## B for Si in plane 3 (site 2, with 4 Si as neighbours) at a contact of amorphous Ti0.50Si0.50 on Si, sample 10
a tunnelling model on HSE06+SOC results
log10(ρc [Ω·cm²]): -9.05

## As substituting for Si in the amorphous Ti₀.₅₀(Si,Ge)0.50 contact film on Si₀.₅Ge₀.₅ (site 7 with 7 Ti, 2 Ge and 1 Si neighbors, wide sample 3)
a tunnelling model on HSE06 (our DFT code, unrelaxed) results
log10(ρc [Ω·cm²]): -8.86

## In-doped a-Ti₀.₃₃Si₀.₆₇/Si contact (sample 2, dopant on Si site 1 in plane 2, with 4 Si neighbors)
a tunnelling model on r2SCAN (our DFT code, unrelaxed) results
log10(ρc [Ω·cm²]): -9.26

## Si₀.₅Ge₀.₅ contacted by amorphous Ti₀.₅₀(Si,Ge)0.50 (sample 10) with Ga in place of Ge at site 3 of plane 3 (neighboring atoms: 2 Ge, 2 Si)
a tunnelling model on HSE06+SOC results
log10(ρc [Ω·cm²]): -9.03

## substitutional As on Si site 11, coordinated by 4 Ti and 3 Si, on the film side of the interface between Si and amorphous Ti₀.₅₀Si₀.₅₀ (wide sample 5)
a tunnelling model on r2SCAN (VASP, relaxed) results
log10(ρc [Ω·cm²]): -9.13